First-principles data

1. Zn2SnO4 (P4122), B on O's site, on the 8d site with 2 Zn + 2 Sn neighbours at a mean 2.11 Å, with the pure elements as reservoirs: rev-vdW-DF2 with HSE06 band edges (remark: a lower state may be missing; not checked against measurements) formation energy with Fermi level in mid gap 1.29 eV, most stable charge with Fermi level in mid gap 3 e